First-principles data

MS1 gives the neutral K vacancy ($\mathrm{V_{K}}$) (9-fold site) in K$_7$NbAs$_4$ in Pmn2$_1$ (24-site supercell) a net spin moment of the cell of 0.999 μB and a largest spin moment on one atom of 0.172 μB.

DFT-r2SCAN predicts that Au3Sn2 in Fdd2 has a lattice constant a of 8.680 Å, a lattice constant b of 14.05 Å, a lattice constant c of 6.940 Å, a density of 13.00 g/cm³, a mean distance to the nearest neighbour of 2.826 Å and a shortest distance between two atoms of 2.824 Å.

RS-DDH gives As substituting for Sb (site 2 of 2) in GeSbF5 in P1 (1 in 4) a calculated widest gap near the Fermi level of 6.933 eV and a calculated gap between filled and empty levels of 6.933 eV.

DFT-PBEsol gives a (11-20)-oriented slab of Ca$_2$SF$_2$ (around 10 Å in thickness, indices relative to the ordered structure's axes) an electron affinity of 1.52 eV.

optB88-vdW predicts that the neutral Al vacancy ($\mathrm{V_{Al}}$) (9-fold site) in Ti$_6$Rh$_7$Al$_{16}$ in Fm-3m (pure-element reservoirs, 29-atom supercell) (remark: doubtful: it includes the strain energy of another functional's geometry) has a formation energy of 2.47 eV.

DFT-HSE06 predicts that Ta replacing Co ($\mathrm{Ta_{Co}}$) in CoPt$_3$ in Pm-3m (substitution level 1/8) (remark: doubtful) has a net spin moment of the cell of 24.24 μB.

DFT (LDA) gives HfZr$_2$Co in Cmc2$_1$ a density of states within about 0.4 eV of the Fermi level of 1.215 states/eV per atom.

DFT-HSE06 gives Na2TlInS4 in P2/m a calculated widest gap near the Fermi level of 1.588 eV and a calculated gap between filled and empty levels of 1.588 eV.

DFT-r2SCAN predicts that Fe$_5$Si$_3$ in Im-3m has a calculated band gap of 0.00 eV. In the lab, Fe5Si3 (P63/mcm) shows a band gap of 0 eV (metallic, no gap).

DFT (LDA) gives SnPb2O4 in P1 a formation energy of -1.45 eV/atom.

DFT (LDA) predicts that SrCaCu$_4$O$_6$ in Pmm2 (remark: doubtful: it includes the strain energy of another functional's geometry) has a formation energy of -1.61 eV/atom.

DFT-r2SCAN predicts that the (10-10) surface of Mg2Y3In in P-3m1 (9.1 Å film) has a work function of 3.38 eV.

DFT-HSE06 predicts that a neutral O vacancy in SrZrTeO6 in P312 (27-atom cell) has a calculated widest gap near the Fermi level of 3.439 eV and a calculated gap between filled and empty levels of 3.439 eV.

r²SCAN+SOC gives the neutral Sn vacancy ($\mathrm{V_{Sn}}$) (8-fold site) in Hf$_5$Sn$_4$ in P6$_3$/mcm (in the hafnium-rich limit, using a cell of 36 atoms) (remark: doubtful: it includes the strain energy of another functional's geometry) a formation energy of -0.22 eV.

HISS predicts that Hf2MoSi2 in P4/mbm has a volume of 16.4 Å³/atom.

DFT (LDA) gives a (11-20)-oriented surface of KZnSb in P-6m2 (9.0 Å thick layer) an electron affinity of 2.98 eV.

DFT-r2SCAN gives a neutral Cu-on-In antisite in Au7CuIn2Sb2 in C2/m (24-atom cell) a density of states within about 0.4 eV of the Fermi level of 0.413 states/eV per atom.

DFT-r2SCAN predicts that Fe15Ni in Pm-3m has a lattice constant a of 5.721 Å.

DFT-PBEsol predicts that the (10-10) surface of LiSnS2 in R-3m (4.3 Å film) (remark: doubtful: a label or description may not fit the structure that was computed) has a calculated band gap of 0.77 eV.

DFT-r2SCAN gives a (1 1 0)-oriented surface of HfTiFeIr in F-43m (8.8 Å thick layer) (remark: doubtful) a density of states within about 0.2 eV of the Fermi level of 0.590 states/eV per atom, a spin polarisation near the Fermi level of -20.09 % and a largest spin moment on one atom of 1.878 μB.

DFT (LDA) predicts that a (3 1 1)-oriented surface of damiaoite (PtIn$_2$) (3.8 Å thick layer) has a work function of 3.85 eV.

DFT-r2SCAN gives a (0 0 1)-oriented surface of MgCo$_4$Ge$_6$ in I-42m (4.3 Å thick layer) a mean distance to the nearest neighbour of 2.392 Å, a distance between the film's outermost nuclei of 3.708 Å and a shortest distance between two atoms of 2.312 Å.

PET-OMat-S (machine-learned potential) predicts that Pt$_2$Au$_{19}$Cu$_{14}$ in P1 (dopants close together) has an interaction energy of the pair (negative for attraction) of -0.026 eV.

PET-OMat-S (machine-learned potential) predicts that Ba$_{12}$Sr$_{10}$CaMg in C2/m has a formation energy of 0.01 eV/atom.

DFT-HSE06 predicts that In substituting for Si in β-Sr2SiO4 in P21/c (1 in 4) has a calculated widest gap near the Fermi level of 2.596 eV, a calculated gap between filled and empty levels of 2.376 eV, a net spin moment of the cell of 1 μB and a largest spin moment on one atom of 0.493 μB.

DFT-r2SCAN gives As replacing S ($\mathrm{As_{S}}$) in a sheet of TaS$_2$ (7.14% As doping) (remark: doubtful: the cells may differ in a second way, such as a distortion that only some of them made, so their differences needn't come from the stated change) a density of states within about 0.4 eV of the Fermi level of 0.506 states/eV per atom.

DFT-r2SCAN gives a (110) film of MnFe2PdNi2 (about 7 Å thick, with Re for the outermost Mn) (remark: doubtful) a calculated band gap of 0.00 eV.

DFT-r2SCAN gives a (1 0 0)-oriented surface of BaCuAlSi$_2$ in I-4m2 (6.5 Å thick layer) a surface energy of 0.85 J/m2.

r²SCAN+SOC gives Mg replacing Al ($\mathrm{Mg_{Al}}$) (next to 2 P and 2 Sb) in In$_2$AlPSb$_2$ in Cm (substitution level 1/6) (remark: doubtful: it includes the strain energy of another functional's geometry) a substitution energy of -0.22 eV.

DFT-r2SCAN gives a (10-10)-oriented surface of MgYSc$_2$Zn$_4$ in R-3m (5.4 Å thick layer) a density of states within about 0.2 eV of the Fermi level of 0.773 states/eV per atom.

DFT-PBEsol gives the neutral vanadium vacancy ($\mathrm{Vac_{V}}$) in V$_3$Mn in Pm-3n (in the vanadium-rich limit, using a cell of 32 atoms) a formation energy of 3.16 eV.

DFT-r2SCAN gives a (1 0 0)-oriented surface of NaLaTiO$_4$ in P4/nmm (5.6 Å thick layer) a surface energy of 1.06 J/m2.